Computed values

## BaNiCu$_2$ (No. 160)
DFT-HSE06 results
computed band gap: 0.00 eV

## RuCoPt2Al6 (P3m1)
SevenNet-0 (machine-learned potential) results
energy of formation: -0.80 eV per atom

## ordered Hg$_{0.6}$Zn$_{0.4}$Se (No. 8)
DFT-PBEsol results
volume: 26.1 Å³ per atom

## YAgAl (C2/m)
DFT-r2SCAN results
transverse speed of sound in a polycrystal: 2.693 km/s
elastic Debye temperature: 321.1 K

## C14H20AgF12N2O2 (P2/c)
SevenNet-l3i5+D3(BJ) (machine-learned potential) results
energy of formation: -0.70 eV per atom

## BaSr$_3$Mg$_4$Bi$_4$S$_2$ (No. 38)
DFT-HSE06 results
computed band gap: 0.50 eV

## CaZn$_3$In (No. 107)
MACE-MPA-0 (machine-learned potential) results
shear modulus (Hill average): 15.51 GPa
Young's modulus (Hill average): 41.64 GPa
elastic constant C11: 51.94 GPa
elastic constant C12: 35.24 GPa
elastic constant C13: 40.11 GPa
elastic constant C33: 70.17 GPa

## Co7PtNi2 (P3m1)
MACE-MPA-0 (machine-learned potential) results
remark: without LO-TO splitting
top optical phonon: 260 cm⁻¹